the gas-phase ion-pair formation e⁻ + ZnEt(nPr) → ZnEt⁻ + nPr⁺ (rearranged) + e⁻
functional: PBE0-D3(BJ)//ωB97X-D3(BJ)
remark: not checked against measurements
thermodynamic threshold (T = 0 K): 9.21 eV

gas-phase dissociative electron attachment e⁻ + TaCl4(OEt) → TaCl3(OEt)⁻ + Cl
functional: r2SCAN-D4//ωB97X-D3(BJ)
remark: not checked against measurements
thermodynamic threshold (T = 0 K): 2.62 eV

gas-phase dissociative ionization e⁻ + TaCpCl4 → TaCl4⁺ + Cp + 2 e⁻
functional: r2SCAN-D4//ωB97X-D3(BJ)
remark: not checked against measurements
thermodynamic threshold (T = 0 K): 9.76 eV

the gas-phase ion-pair formation e⁻ + InCl3(AsH3) → InCl3⁻ + AsH3⁺ + e⁻
functional: r2SCAN-D4//ωB97X-D3(BJ)
remark: not checked against measurements
thermodynamic threshold (T = 0 K): 7.77 eV

ionizing collision of an electron with a free AlCl(SH) molecule producing Al(SH) + Cl⁺ + 2e
functional: r2SCAN-D4//ωB97X-D3(BJ)
remark: not checked against measurements
thermodynamic threshold (T = 0 K): 16.67 eV

gas-phase dissociative electron attachment e⁻ + AlMe2(NHtBu) → AlMe2 + NHtBu⁻
functional: B2GP-PLYP-D3(BJ)//ωB97X-D3(BJ)
remark: not checked against measurements
thermodynamic threshold (T = 0 K): 3.65 eV

electron-impact ion-pair formation from gas-phase SnCl2(AsH3) producing SnCl2⁻ and AsH3⁺
functional: CCSD(T)//ωB97X-D3(BJ)
remark: not checked against measurements
thermodynamic threshold (T = 0 K): 8.42 eV

gas-phase negative ion formation via e⁻ + Ir(O)H2 → Ir(O)H + H⁻
functional: B2GP-PLYP-D3(BJ)//ωB97X-D3(BJ)
remark: not checked against measurements
thermodynamic threshold (T = 0 K): 2.34 eV

the gas-phase dissociative ionization e⁻ + SiMe2(NHSiMe3) → SiMe(NHSiMe3) + CH3⁺ + 2 e⁻
functional: CCSD(T)//ωB97X-D3(BJ)
remark: not checked against measurements
thermodynamic threshold (T = 0 K): 11.90 eV

ionizing collision of an electron with a free LaOF molecule producing LaF + O⁺ + 2e
functional: PBE0-D3(BJ)//ωB97X-D3(BJ)
remark: not checked against measurements
thermodynamic threshold (T = 0 K): 21.00 eV

the gas-phase dissociative electron attachment e⁻ + RhMeCl2 → RhCl2 + CH3⁻
functional: PBE0-D3(BJ)//ωB97X-D3(BJ)
remark: not checked against measurements; a ground state's spin is unsure
thermodynamic threshold (T = 0 K): 2.01 eV

gas-phase dissociative ionization e⁻ + PEt → P⁺ + C2H5 + 2 e⁻
functional: ωB97M-V//ωB97X-D3(BJ)
remark: not checked against measurements
thermodynamic threshold (T = 0 K): 12.89 eV

the gas-phase dissociative electron attachment e⁻ + Htriaz → (CH3)2CHNNNH⁻ + iPr, parent molecule: 1,3-diisopropyltriazene
functional: r2SCAN-D4//ωB97X-D3(BJ)
remark: not checked against measurements
thermodynamic threshold (T = 0 K): 1.10 eV

gas-phase dissociative electron attachment e⁻ + CuCp(py) → Cu(py)⁻ (as loosely held pieces) + Cp, py: pyridine
functional: r2SCAN-D4//ωB97X-D3(BJ)
remark: not checked against measurements
thermodynamic threshold (T = 0 K): 2.56 eV

gas-phase ion-pair formation e⁻ + ZrF4(SMe2) → ZrF4⁻ + Me2S⁺ + e⁻
functional: PBE0-D3(BJ)//ωB97X-D3(BJ)
remark: not checked against measurements
thermodynamic threshold (T = 0 K): 8.60 eV

NH2⁻ + In(NH2) fragmentation channel in DEA to gaseous In(NH2)2
functional: r2SCAN-D4//ωB97X-D3(BJ)
remark: not checked against measurements
thermodynamic threshold (T = 0 K): 0.71 eV